r2SCAN0 gives CBr2Te4 (space group Pna21) a calculated smallest direct gap of 2.244 eV.